{"compound": "rhombohedral Zn4Te3Se", "space_group": "No. 166", "method": "rVV10", "C33 [GPa]": 29.25, "C44 [GPa]": 7.26, "highest phonon frequency at q = 0 for the cell used in the calculation [cm⁻¹]": 191.2, "ΔE_mix vs. R-3m ZnTe and R-3m ZnSe [meV atom⁻¹]": 7.230, "ν (Hill average)": 0.276}
{"compound": "rhombohedral ZrPd4Al3(10-10) slab", "space_group": "No. 166", "system": "5.0 Å thick film", "method": "HSEsol", "calculated band-gap energy [eV]": 0.00}
{"compound": "orthorhombic Mg3Y2Au2", "space_group": "No. 65", "method": "r2SCAN", "density [g/cc]": 6.352, "mean nearest-neighbour distance [Å]": 2.887, "length of lattice vector a [Å]": 4.592, "b lattice parameter [Å]": 20.71, "unit-cell edge length c [Å]": 3.545, "average distance from Au to its 9 nearest neighbors [Å]": 2.963}
{"compound": "tetragonal MnIr3", "space_group": "No. 139", "system": "Ir_Mn^0, supercell size: 32 atoms", "method": "HSE06", "total spin moment ms of the cell [μB]": 4.016, "max. atomic spin moment ms [μB]": 4.075}